Calculated properties

At the r2SCAN meta-GGA level, interstitial O in HZO (Pc, no. 7) (ordered alloy, ground-state structure in each charge state) (remark: not checked against measurements) shows a lowest principal value of the elastic dipole (positive if it expands the crystal) (charge 0) of 0.8 eV, a middle principal value of the elastic dipole (positive if it expands the crystal) (charge 0) of 8.8 eV and a highest principal value of the elastic dipole (positive if it expands the crystal) (charge 0) of 15.5 eV.
At the r2SCAN+rVV10 level, a surface Ru atom (bonded to 9 Ru, and to O of the adsorbate; level with the adsorbate-free surface's top heavy atom; one of 2 alike) beside intact adsorbed acetylacetone (enol) on clean Ru(0001) surface (0.99 nm⁻² coverage) shows a shortest bond length Ru-Ru of 2.57 Å, a longest bond length Ru-Ru of 2.74 Å and a bond length Ru-O (to the adsorbate) of 2.21 Å.
At the PBE0-D3(BJ)//ωB97X-D3(BJ) level, the gas-phase dissociation GaBr3(NHMe2) → GaBr2(NHMe2) + Br (remark: not checked against measurements) shows a bond dissociation energy at 0 K of 3.84 eV.
At the r2SCAN+rVV10 level, the reaction N-H* + MoCl5 → N-MoCl4* + HCl at a full inhibitor layer of CF3C2H4SH (bound by CF3C2H4SH + NH2* → C3H4SF3* + NH3; 3.4 per nm²), less one molecule per cell, on a-Si3N4 with an areal density of 4.3 per nm² for NH2 and 4.3 per nm² for NH (cell footprint 1.16 nm²) (remark: not checked against measurements; from a constrained structure, not a true saddle; its edge-sharing tetrahedra may be unusually reactive; one patch of a glass that a learned potential made; the reference layer relaxed to a lower form; the slab has a lower form) shows a transition-state energy (relative to the separated reactants) of -0.19 eV, an activation barrier (from the adsorbed state) of 0.90 eV and a shift of the transition-state energy by the inhibitor (inhibited less uninhibited surface, each at its best site) of 0.81 eV.